{"compound": "magnesium cadmium tungsten oxide (Mg2CdWO6)", "space_group": "#146", "method": "r²SCAN", "D_calc [g/cm^3]": 6.45, "energy above the convex hull of competing phases [meV per atom]": 27, "cohesive energy per atom [eV atom⁻¹]": 5.36}
{"compound": "Hg3O2Cl2", "space_group": "#14", "observed": "density = 8.53 g/cm³ (monoclinic, black form)", "method": "r²SCAN", "D_calc [g/cm^3]": 8.43, "energy above the convex hull of competing phases [meV per atom]": 9, "cohesive energy per atom [eV atom⁻¹]": 1.96}
{"compound": "Nb6Pd7Al16 intermetallic", "space_group": "#225", "method": "r2SCAN+rVV10", "D_calc [g/cm^3]": 6.47, "energy above the convex hull of competing phases [meV per atom]": 111, "cohesive energy per atom [eV atom⁻¹]": 5.12, "N(EF) [per eV per atom]": 0.43}
{"compound": "lutetium nickel silicide (LuNiSi2)", "space_group": "#63", "method": "r²SCAN", "D_calc [g/cm^3]": 7.81, "energy above the convex hull of competing phases [meV per atom]": -36, "cohesive energy per atom [eV atom⁻¹]": 5.39, "N(EF) [per eV per atom]": 0.31}
{"compound": "CaRu", "space_group": "Pm-3m", "system": "no spin", "method": "r²SCAN", "D_calc [g/cm^3]": 6.01, "cohesive energy per atom [eV atom⁻¹]": 3.56, "N(EF) [per eV per atom]": 1.697}
{"compound": "chromium silicide (Cr3Si4)", "space_group": "#139", "method": "GGA-PBEsol", "D_calc [g/cm^3]": 5.51, "energy above the convex hull of competing phases [meV per atom]": 53, "N(EF) [per eV per atom]": 0.39}
{"compound": "Ti2VMo2", "space_group": "R-3m", "method": "GGA-PBEsol", "D_calc [g/cm^3]": 7.51, "energy above the convex hull of competing phases [meV per atom]": 34, "N(EF) [per eV per atom]": 1.35}
{"compound": "barium tantalum oxide (Ba2Ta8O11)", "space_group": "#139", "method": "r²SCAN", "D_calc [g/cm^3]": 11.02, "energy above the convex hull of competing phases [meV per atom]": 85, "cohesive energy per atom [eV atom⁻¹]": 7.23, "N(EF) [per eV per atom]": 0.24}
{"compound": "calcium aluminum oxide (CaAl2O4)", "space_group": "#14", "observed": "density = 2.98 g/cm³ (printed as relative density)", "method": "r2SCAN+rVV10", "D_calc [g/cm^3]": 3.04, "energy above the convex hull of competing phases [meV per atom]": 29, "cohesive energy per atom [eV atom⁻¹]": 6.37}
{"compound": "In3AsSe6", "space_group": "Pm", "method": "r2SCAN+rVV10", "D_calc [g/cm^3]": 5.92, "energy above the convex hull of competing phases [meV per atom]": 6, "cohesive energy per atom [eV atom⁻¹]": 3.24}
{"compound": "Sc5In6 intermetallic", "space_group": "#71", "method": "GGA-PBEsol", "D_calc [g/cm^3]": 6.10, "energy above the convex hull of competing phases [meV per atom]": 64, "N(EF) [per eV per atom]": 0.80}
{"compound": "magnesium platinum hafnium oxide (Mg15PtHf8O32)", "space_group": "#1", "method": "r²SCAN", "D_calc [g/cm^3]": 5.81, "energy above the convex hull of competing phases [meV per atom]": 123, "cohesive energy per atom [eV atom⁻¹]": 6.21}